First-principles data

formula, space group, theory, result
Ag2InGaS4, "I-4, No. 82", r²SCAN, mean Ag Bader volume 22.3 Å³; mean In Bader volume 18.8 Å³; mean Ga Bader volume 12.6 Å³; mean S Bader volume 27.1 Å³
Al2Se2S, "I4_1md, No. 109", r2SCAN+rVV10, B/G 2.05; speed of longitudinal sound waves 4.13 km/s; shear wave velocity 2.25 km/s; average sound velocity 2.51 km/s; Debye temperature 249 K; minimum lattice thermal conductivity 0.54 W/m-K
La3Ru4Ge4, "I-43m, No. 217", r²SCAN, lanthanum 5d occupation number per atom 2.1; occupied La 5d band centre relative to EF -2.37 eV; lanthanum 4f occupation number per atom 0.2; occupied La 4f band centre relative to EF -1.49 eV; ruthenium 4d occupation number per atom 7.4; occupied Ru 4d band centre relative to EF -2.27 eV
Sr2Ir2Si, C2/c, r²SCAN, iridium 5d occupation number per atom 8.4; occupied Ir 5d band centre relative to EF -2.49 eV; silicon 3p occupation number per atom 3.0; occupied Si 3p band centre relative to EF -3.74 eV
BiMg2MnO6, "R3, No. 146", HSE06, computed band gap 0.7 eV
Li6USe6, "R-3m, No. 166", r2SCAN+rVV10, atomic volume 25 Å^3/atom
Sc4Ni2RhCu, R-3m, r²SCAN, Drude plasma energy ħΩ_p 4.98 eV; rms electron group velocity at EF 5.19 ×10⁵ m/s; ρ·λ 10.9 ×10⁻¹⁶ Ω m²; smallest intraband plasma frequency 4.90 eV; maximum plasma frequency 5.01 eV; ρλ along the most favorable axis 10.8 ×10⁻¹⁶ Ω m²
Li4IrAgSn2, "P-4m2, No. 115", r²SCAN, atomic volume 16 Å^3/atom
SrCd2MnF8, "I-4, No. 82", r2SCAN with spin–orbit coupling, MAE per unit volume -0.0082 MJ/m³; MCA energy -0.0084 meV per magnetic atom; spin contribution to the magnetization 0.36 T
BaCu2GeSeS3, "P1, No. 1", r²SCAN, germanium 4p occupation number per atom 2.2; selenium 4p occupation number per atom 4.8; DOS-weighted average of E − E_VBM over occupied Se 4p states -3.39 eV; sulfur 3p occupation number per atom 4.9; DOS-weighted average of E − E_VBM over occupied S 3p states -3.75 eV
SmBS3, "Pna2_1, No. 33", r²SCAN, conduction-band effective mass 2.50 m_0
CuGeTeO6, "C2/c, No. 15", r²SCAN, computed band gap 1.2 eV